First-principles data

Calculations on the surface reaction Al(N(CH₃)₂)3(ads) + Ti(CH₃)Cl₃(ads) → Al(N(CH₃)₂)3Cl(ads) + Ti(CH₃)Cl₂(ads) on Al-terminated Al₃Ti(110) with rev-vdW-DF2 yield a transition-state Ti–Cl bond length for the bond being broken of 3.16 angstrom, a length of the forming Al-Cl bond in the transition state of 2.79 angstrom, a magnitude of the imaginary frequency at the transition state in the rigid-slab approximation of 137 cm⁻¹, a Q_ads^TS (Bader, net) of -2.22 e and a zero-point energy correction to the forward activation energy of -0.01 eV.

With rev-vdW-DF2, we obtain for the reaction TiCl4* → TiCl3* + Cl* on Si-terminated C54-TiSi2(111) precovered with 3.7 N(CH3)2 per nm² (1.36 nm² cell) (remark: the surface itself rearranges; the layer rearranges into a higher form than its reference, and a lower one may exist) a transition-state Ti–Cl bond length for the bond being broken of 3.52 angstrom, a magnitude of the imaginary frequency at the transition state in the rigid-slab approximation of 43 cm⁻¹, a Q_ads^TS (Bader, net) of -0.89 e and a zero-point energy correction to the forward activation energy of 0.00 eV.